DFT results

With r²SCAN, we obtain for TiRhPdIn (I-4m2) a reflectance (450 nm) of 55 %, a reflectance (550 nm) of 52 %, a reflectance (633 nm) of 52 % and a reflectance (650 nm) of 52 %. Calculations on Ce$_3$B$_2$O$_6$Cl$_3$ (P6$_3$/m, No. 176) with r²SCAN+U shifted to the HSE06 gap yield a refractive index at 589 nm (across c) of 1.86 and a refractive index at 589 nm (along c) of 1.83. Calculations on Ca$_3$(SO$_4$)$_3$·2H$_2$O (C2, No. 5) with r²SCAN yield a distance to the next valence band of 0.01 eV. Calculations on UHgCl$_5$ (Imma, No. 74) with r²SCAN+rVV10 yield a volume of 34.7 Å³ per atom. Calculations on Sn$_4$Au$_2$Sr$_3$ (C2/m, No. 12) with r²SCAN (remark: metallic, and in good metals electrons carry most of the heat) yield a bulk over shear modulus of 1.90, a longitudinal sound speed of 3.40 km/s, a transverse sound speed of 1.89 km/s, a mean sound speed of 2.11 km/s, a Debye temperature of 205 K and a minimum lattice thermal conductivity of 0.43 W/(m K). With r²SCAN shifted to the HSE06 gap, we obtain for Na$_3$VO$_4$·3H$_2$O (R3, No. 146) a refractive index at long wavelengths of 1.68, an electronic permittivity of 2.83, a refractive index at 589 nm of 1.71, a birefringence at long wavelengths of 0.049, a birefringence at 589 nm of 0.052 and a Abbe number of 35. Calculations on MoTaCsO$_6$ (Imma, No. 74) with r²SCAN yield a field gradient Vzz (Cs) of 0.38 ×10²¹ V/m², a field gradient's asymmetry (Cs) of 0.03, a quadrupole coupling size (Cs) of 0.031 MHz, a highest NQR line (Cs) of 0.007 MHz, a field gradient Vzz (Ta) of -14.7 ×10²¹ V/m² and a field gradient's asymmetry (Ta) of 0.58. With r²SCAN+rVV10 shifted to the HSE06 gap, we obtain for InSrRbBr$_6$ (P$\bar{3}$1c, No. 163) a refractive index at 589 nm (across c) of 1.79 and a refractive index at 589 nm (along c) of 1.77. Calculations on Rh$_2$Ni$_3$Co (C2/m, No. 12) with r²SCAN yield a site moments (Co) of 2.16 μB and a site moments (Rh) of 0.79 μB. Calculations on Be$_2$Er$_2$GeO$_7$ (P$\bar{4}$2$_1$m, No. 113) with HSE (remark: 4f levels left out) yield a theoretical band gap of 6.31 eV. Calculations on MoGaSbO$_6$ (P4$_2$nm, No. 102) with r²SCAN yield a gap slope with pressure of -3.6 meV/GPa, a theoretical gap slope with log volume of 0.79 eV, a theoretical least direct gap slope with log volume of 1.65 eV, a log moment slope with log volume of 0.13 and a hydrostatic bulk modulus of 221 GPa. With r²SCAN, we obtain for AlMn$_8$Hf$_3$ (P3m1, No. 156) an energy of formation of -0.17 eV per atom. With r²SCAN, we obtain for Pt$_2$Rb$_3$O$_4$ (Cmcm, No. 63) an electrons per atom (filled shells, Rb 4p) of 6.0, a band centre from the valence band top (filled shells, Rb 4p) of -11.10 eV, an electrons per atom (filled shells, Pt 5d) of 8.2, a band centre from the valence band top (filled shells, Pt 5d) of -2.78 eV, an electrons per atom (filled shells, O 2p) of 5.0 and a band centre from the valence band top (filled shells, O 2p) of -3.67 eV. With r²SCAN, we obtain for MnMg$_4$S$_5$ (C2/m, No. 12) a mean Bader basin volume (Mg) of 5.6 Å³, a mean Bader basin volume (Mn) of 11.4 Å³ and a mean Bader basin volume (S) of 28.4 Å³. Calculations on In$_3$Ir$_2$ (P$\bar{3}$m1, No. 164) with r²SCAN yield a colour CIELAB (L*) of 73, a colour CIELAB (a*) of -2, a colour CIELAB (b*) of 9 and a colour CIELAB (C*) of 9. Calculations on PdMgSc (Cmcm, No. 63) with r²SCAN yield a width of hyperbolic range of 0.00 eV and a mean interband ε2 from 800 to 2500 nm of 32.